Simulation summary

1. CCHCHC(ads) → 2 CHC(ads) on NbSi2(10-12) with Si termination: optB88-vdW//rev-vdW-DF2 (remark: the same calculation in rev-vdW-DF2 missed its lab check) activation barrier from the adsorbed reactant 1.56 eV
2. reaction Rh(acac)(CO)2* → Rh(CH3C(O)CHC(CH2)O)(CO)2* + H* on Rh(111) precovered with 23.5 B per nm², 1.57 nm² cell, acac: acetylacetonate: rev-vdW-DF2 (remark: this method missed its lab check on clean surfaces' barriers; the surface itself rearranges; the layer has a lower arrangement that the search missed; the barrier may be too high, as the path starts above the reactants' lowest state; the search may have missed a lower arrangement of the layer) activation barrier from the adsorbed reactant 2.23 eV
3. the reaction SiIN(C(CH3)(NCH(CH3)2))(CH(CH3)2)* → SiN(C(CH3)(NCH(CH3)2))(CH(CH3)2)* + I* on Si-terminated CoSi2(111): RPBE//rev-vdW-DF2 activation barrier from the adsorbed reactant 0.63 eV
4. CH4(a) → CH3(a) + H(a) step on the C49-TiSi2(021) slab terminated by Si (bulk cell with a < c < b): RPBE//rev-vdW-DF2 (remark: the barrier may be too low, as DFT didn't follow the whole path) activation barrier from the adsorbed reactant 1.76 eV, energy of the transition state relative to the gas-phase reactant 1.81 eV